## diamond cubic Si, Co on a lattice site (CoSi), uncharged, spin moment 1 μB per defect, 1e20 defects per cm³
HSE06 (partly with r2SCAN force constants) + T-matrix and Boltzmann transport results
remark: the same calculation in r2SCAN missed its lab check; leaves out scattering by the defect's spin or reorientation; rough, as its electronic state depends on the k-points
phonon thermal conductivity at 300 K with the defect's mass mismatch but unchanged force constants: 127 W m⁻¹ K⁻¹
lattice thermal conductivity at 300 K with defect scattering from force-constant changes only: 52.4 W m⁻¹ K⁻¹

## reaction Ru(chd)(CO)3* + O* → Ru(chd)(CO)2* + CO2* on Ru(10-11), chd: 1,3-cyclohexadiene
r2SCAN+rVV10//rev-vdW-DF2 results
remark: this method puts whole depositions too far uphill
surface reaction energy ΔE, each adsorbate in its own cell: 0.70 eV

## boron-doped AlN, hexagonal BN-like polymorph with planarity enforced, 8.33% cation-site doping, epitaxially strained to the (0001) plane of the wurtzite phase at +2% biaxial strain, single Al₄₄B₄N₄₈ SQS
r2SCAN+rVV10 results
effective coordination number of Al: 3.8
average bond length of Al: 1.865 Å
effective coordination number of B: 3.0
average bond length of B: 1.516 Å
effective coordination number of N: 3.2
average bond length of N: 1.788 Å

## SiH4 adsorbed on α-quartz SiO2(10-10) with 7.6 vicinal silanols per nm², non-dissociative adsorption, θ = 0.76 nm⁻²
r2SCAN+rVV10 results
remark: this method missed its lab check
ΔE_ads (negative means binding): -0.22 eV